LDA gives wurtzite AlN with Nd on 33.3% of the cation sites (stress-free, one quasi-random Al32Nd16N48 cell) (remark: not checked against measurements) an a-axis lattice constant of 3.341 Å and a c of 5.276 Å. PBEsol gives Zn and Ge co-doped wurtzite GaN (16.7% and 16.7% of cation sites, respectively) (zero pressure, one Ga32Zn8Ge8N48 SQS) (remark: not checked against measurements) an a-axis lattice constant of 3.186 Å and a c of 5.194 Å.